Crystal & Symmetry & Functional & Average QTAIM atomic volume of Tl [Å^3] & Average QTAIM atomic volume of Ce [Å^3] & Average QTAIM atomic volume of C [Å^3] & Average QTAIM atomic volume of O [Å^3] \\
\hline
TlCe(CO$_3$)$_2$ & C2/c, No. 15 & r2SCAN+U & 29.2 & 17.8 & 3.2 & 15.6 \\